DFT results

Q: What does HSE06 hybrid DFT give for MnFe3Te4 (space group P-43m) (remark: not the ground state)?
A: The electronic DOS in a window of about ±0.4 eV centered on the Fermi energy is 0.265 states/eV per atom, the near-E_F spin polarization is 73.37 % and the largest local spin magnetic moment μ_spin is 3.908 μ_B.

Task: estimate the r2SCAN+D3(BJ)-ATM result for the (010) facet of Rb2PdO2 (space group Immm) (6.1-Å-thick slab).
Answer: VBM depth below vacuum 1.02 eV

Q: What does HSE06 hybrid DFT give for MnPtCuAl (space group F-43m)?
A: The net spin moment is 1.05 Bohr magnetons per atom.

Task: estimate the HSE06 hybrid DFT result for the (100) surface of Ca3Ag2F8 (space group P2/m) (13.3 Å film).
Answer: mean nearest-neighbour (NN) spacing 2.272 Å, distance between the top and bottom atomic planes of the slab 11.69 Å and minimum interatomic distance 2.240 Å

Task: estimate the r2SCAN+SOC result for a Zn dopant on a Si site in Sc5Si2Bi (space group Fmmm) (on 1 of 8 sublattice sites).
Answer: substitution energy 1.11 eV

Task: estimate the r2SCAN meta-GGA result for LaMnIn5 (space group P4/mmm).
Answer: electronic DOS in a window of about ±0.4 eV centered on the Fermi energy 0.494 states/eV per atom, near-E_F spin polarization -12.40 % and largest local spin magnetic moment μ_spin 3.755 μ_B

Q: What does r2SCAN+rVV10 give for the (001) facet of Ba2NiO4 (space group I4/mmm) (6.4-Å-thick slab)?
A: The electronic DOS in a window of about ±0.2 eV centered on the Fermi energy is 0.858 states/eV per atom.

Q: What does r2SCAN+rVV10 give for a nanosheet of Ge2AlTaO6 (space group R3) (1 monolayer)?
A: The enthalpy of formation is -2.37 eV/atom.